Calculated properties

CuAgZr [I4mm] was studied in HSE06, where its second-order elastic constant C44 equals 55.35 GPa and its Poisson's ratio ν_H in the Hill approximation equals 0.371.
Within HSE06, ZnZr6Sn [P-6m2] (remark: doubtful: it includes the strain energy of another functional's geometry) is found to have a formation energy of -0.24 eV per atom.